Computed values

r²SCAN gives Co2 Ga3 La3 (C2/m) an E_f of -0.46 eV per atom. r²SCAN+rVV10 predicts that ilmenite-type ZnMnO₃ (remark: the magnetic order is undecided) has a magnetic moment per atom of 0.60 μ_B/atom. r²SCAN gives the V_O⁰ defect in cubic spinel cadmium indate (in the oxygen-rich limit) a ΔEf of 4.00 eV. HSE gives sulvanite-type copper vanadium selenide a computed E_gap of 1.73 eV. r²SCAN predicts that Fe1 Sb1 V1 (F-43m) has an average vacancy-set energy of 1.69 eV. r²SCAN predicts that ThOS (P4/nmm) has a crystallographic density Dx of 8.68 g/cm^3, an energy above the lowest-energy combination of other phases of -103 meV atom⁻¹ and a cohesive energy of the solid of 7.27 eV per atom. When it is measured, the density is 8.78 g/cm³ (tetragonal). r²SCAN gives Ni2Al (P-3m1) an E_f of -0.48 eV per atom. HSE gives K24Ag7SbF48 (P-1) a computed lowest direct bandgap of 1.47 eV. the study of a defect (r²SCAN+rVV10, along one configuration coordinate) gives the Sb_S defect in orthorhombic germanium monosulfide (Pnma) a FWHM of the defect emission band at 300 K of 0.25 eV and a Huang-Rhys factor of the defect of 10.9. r²SCAN predicts that the (01-12) surface of Sc2N (P-3m1) has a surface formation energy of 1.45 J/m^2. r²SCAN predicts that Ge2 Mn1 Pt7 (I4/mmm) has a lowest antisite pair formation energy of 1.14 eV. r²SCAN+rVV10 predicts that Cs1 Cu2 In9 (P6/mmm) has a modulus of rigidity of 9 GPa and a modulus of elasticity of 25 GPa. G0W0 with the Bethe-Salpeter equation (from r²SCAN) predicts that Mg5 O6 Zn1 (C2/m) (remark: estimated for the indirect exciton, with the direct one at 6.57 eV) has a computed G0W0+BSE optical gap of 6.13 eV. r²SCAN predicts that Al1 Sb1 Te1 Zn1 (Pmm2) has a cell volume per atom of 29.1 A^3/atom. r²SCAN gives La2 O5 Sr2(10-17) (R-3m) (remark: with the H2O split) a H₂O adsorption energy of -1.58 eV. r²SCAN predicts that As1 Cu2(001) (P4/nmm) has a surface formation energy of 0.70 J/m^2.